Computed values

[PBE] tetragonal Fe2NaAs2 (I4/mmm, tetragonal): net moment = 0.00 μB/atom
[r2SCAN] orthorhombic calcium dichloride (Pnnm, orthorhombic): energy of formation = -2.74 eV/atom; vs experiment: formation enthalpy -796 kJ/mol (CaCl2 type)
[PBE] BaEuMg2Ag2 (Pmn21): density = 5.32 g/cm³, energy above competing phases = 9 meV/atom, cohesive energy = 2.22 eV/atom, states at Fermi level = 0.79 per eV per atom
[PBE] La3Ce4O10Te2 (I4mm): net moment = 0.05 μB/atom